Simulation summary

compound & symmetry & functional & remark & second-order elastic constant C$_{44}$ [GPa] & Poisson's ratio ν$_H$ in the Hill approximation & longitudinal acoustic velocity (polycrystalline average) [km/s] & isotropic aggregate V$_S$ [km/s] & Debye temperature Θ$_D$ from the average sound velocity [K] \\
\hline
Ba2FeNbO6 & P4/mmm & CHGNet 0.3.0 (machine-learned potential) & not the ground state & 57.84 & 0.293 & 5.880 & 3.183 & 438.6 \\